Simulation summary

Crystal & Symmetry & Functional & Result \\
\hline
LaNi2PtB & Imma & r²SCAN & nearest neighbours (Ni–B) 1.99 Å; nearest neighbours (Pt–B) 2.21 Å; nearest neighbours (La–B) 3.10 Å \\
tetragonal BeTe4Zn3 & I-42m & r²SCAN+rVV10 & hydrostatic bulk modulus 54.4 GPa \\
monoclinic FLi4O4V & Cc & HSE06 & calculated band gap 5.7 eV \\
monoclinic Cu2Hf4Zn5 & P2/m & r²SCAN & states at the Fermi level per eV per atom of its element (Hf 5d) 1.22; states at the Fermi level per eV per atom of its element (Cu 3d) 0.16; states at the Fermi level per eV per atom of its element (Zn 3d) 0.017 \\